With DFT-PBE, we obtain for Ti2Ru2AsP (#174) an electronic DOS in a window of about ±0.4 eV centered on the Fermi energy of 0.661 states/eV per atom. Calculations on Sn2Si4C3Ge3 (#156) with DFT (r2SCAN) yield an electronic DOS in a window of about ±0.4 eV centered on the Fermi energy of 0.241 states/eV per atom.